DFT results

compound  symmetry  case  method  result
β-cristobalite SiO2  I-42d  N substituting for O, 1 in 16  PBE  lattice constant a 5.031 Å; lattice constant c 7.468 Å; mean distance from the doped site to its 2 nearest neighbours 1.709 Å; change in volume per atom 1.276 %
Si2CGe  R3m, rhombohedral  -  PBE  lattice constant a 3.433 Å; lattice constant c 18.07 Å; density 3.803 g/cm³; mean distance to the nearest neighbour 2.047 Å; shortest distance between two atoms 1.918 Å